compound, symmetry, theory, result
Ir, R-3m, DFT-r2SCAN, product of resistivity and electron mean free path along the least favourable axis 5.67 ×10⁻¹⁶ Ω m²
Nb5Sr2O9, P4/mmm, DFT-r2SCAN, product of resistivity and electron mean free path along the least favourable axis 141 ×10⁻¹⁶ Ω m²
RhNi2CoSc4, R-3m, DFT-r2SCAN, product of resistivity and electron mean free path along the least favourable axis 12.1 ×10⁻¹⁶ Ω m²; spin polarization of the current 61 %
La8Ag2Sn, C2/m, DFT-r2SCAN, product of resistivity and electron mean free path along the least favourable axis 36.4 ×10⁻¹⁶ Ω m²